Simulation summary

Within PET-OMat-S (machine-learned potential), TiPt2Al (P4/mmm, tetragonal) is found to have a bulk modulus K of 178 GPa. Mg3Cd4Se7 (R3m, rhombohedral) was studied in r2SCAN, where its bulk modulus K equals 51 GPa. Within SevenNet-l3i5 (machine-learned potential), MgZr2Pt9 (P4/mmm, tetragonal) is found to have a bulk modulus K of 204 GPa. TiAg2Al (P4/mmm, tetragonal) was studied in PBEsol, where its bulk modulus K equals 120 GPa. Within PET-OMat-S (machine-learned potential), Ta2Nb2Ni5 (Immm, orthorhombic) (in the Ta2Nb2Ir5 lattice) is found to have a bulk modulus K of 62 GPa. Pt5FeZn4 (P4/mmm, tetragonal) was studied in PET-OMat-S (machine-learned potential), where its bulk modulus K equals 176 GPa. Sc2CoIn8 (P4/mmm, tetragonal) was studied in PBEsol, where its bulk modulus K equals 74 GPa. Within PBEsol, Nb3TaCo4 (P4/mmm) is found to have a bulk modulus K of 210 GPa. Within PET-OMat-S (machine-learned potential), NaPrRuH6 (P4/nmm, tetragonal) is found to have a bulk modulus K of 39 GPa. AgTaO3 (Pm-3m) was studied in PET-OMat-S (machine-learned potential), where its bulk modulus K equals 202 GPa. Na2Ge4O9 (Pca2_1, orthorhombic) was studied in SevenNet-0 (machine-learned potential), where its bulk modulus K equals 69 GPa. MgZn4S4Se (Imm2, orthorhombic) was studied in PET-MAD-S 1.6 (machine-learned potential), where its bulk modulus K equals 69 GPa.